SevenNet-l3i5 (machine-learned potential) predicts that A15 PtTi3 has an energy of formation of -0.69 eV per atom.